crystal; space group; case; experimental value; theory; remark; computed band gap [eV]
Hf2PtS6; P-3m1, #164; -; -; HSE06+D3; -; 1.55
omega-phase titanium; -; -; Ti (P63/mmc): band gap 0 eV (a metal, no gap); HISS; -; 0.00
MgCd3Ge2O8; R-3m, #166; -; -; PBEsol; -; 0.99
LiPbNO; R3m; on the lattice of LiGeNO; -; r2SCANh; -; 0.97
columbium; Fddd, #70; -; Nb (Im-3m): band gap 0 eV (a metal, no gap); AM05; -; 0.00
Ca6S5; C2/m, #12; -; -; PBEsol; doubtful: the gap is so narrow that the bands may be crossed or inverted; 0.09
YScV2O8; I-4, #82; -; -; LDA (VWN); -; 2.44
MoVSe4; P-6m2, #187; in the MoVS4 lattice; -; rVV10; -; 0.00
Pb3HgSTe3; Amm2, #38; -; -; HSE06; -; 1.04
Na2InGaS4; I-4, #82; -; -; HSE06; -; 3.37
ScAlCO; P6_3mc, #186; uniaxially strained by -0.8% along [1-100]; -; WC; -; 1.08
MgMnNi4Au2N2; I4/mmm, #139; biaxially strained by -1% in the (100) plane; -; HSE06; not the ground state; 0.00